ZrZn2O4 [Pbam, orthorhombic] / r²SCAN / volumetric mass density 5.736 g/cm^3 / average nearest-neighbor distance 1.964 Å / lattice parameter a 5.215 Å / lattice parameter b 9.674 Å / c 3.283 Å / Zn-site bond length averaged over the 6 nearest neighbours 2.314 Å
IrCsSe2 [R3m, rhombohedral] / PBEsol on HSE06 bands+SOC / electron mobility averaged over all directions at 300 K 135.2 cm²/Vs / μe,ab (300 K) 168.5 cm²/Vs / electron mobility along the c axis at 300 K 68.42 cm²/Vs / 300 K hole mobility μp, avg. over crystal directions 20.95 cm²/Vs / μh,ab (300 K) 27.38 cm²/Vs / c-axis hole mobility at 300 K 8.095 cm²/Vs
MgPb3SeTe3 [Amm2, orthorhombic] / PET-OMAD-S (machine-learned potential) / formation energy from the elements -0.5 eV per atom
ordered Sr0.5Ca0.5ScPO [Pm, monoclinic] / MACE-MPA-0+D3(BJ) (machine-learned potential) (remark: doubtful: it relaxed to a cell whose proportions differ from the given one's by over 8%) / bulk modulus K 67 GPa
WPt2 [Immm], +1% biaxial strain in the (001) plane / r²SCAN / longest center-to-vertex distance in the Pt coordination polyhedron 2.824 Å / perpendicular strain ε⊥ along the (001) normal -0.670 %
ScInN2 [Pmmn] / PET-OMat-S (machine-learned potential) / lowest optical-branch frequency at the BZ center (negative for an imaginary mode) 109.0 cm-1
SnGeSi2O8 [P2/m] / N12 / atomic volume 9 Å3/atom
Al3BN2P2 [P-4m2, tetragonal] / LDA / atomic volume 13 Å3/atom
ordered In0.5Ga0.5S0.5Se0.5 [P63mc, hexagonal], [1-100]–[0001] shear strain: +2.25% / HISS / calculated smallest direct gap 2.010 eV
CsRbCaH4 [I4mm] / PET-OMAD-S+D3(BJ) (machine-learned potential) / VRH shear modulus G 15.29 GPa / polycrystalline Young's modulus (Hill) 36.62 GPa / C11 45.09 GPa / C12 8.74 GPa / C13 7.61 GPa / C33 43.67 GPa
Ti4ScHf3Sb4 [I4mm, tetragonal] / r²SCAN / atomic volume 20 Å3/atom
LiIBr2 [P63/mmc, hexagonal], under uniaxial strain of -2% in the [1-100] direction / r²SCAN / average transverse strain 0.447 %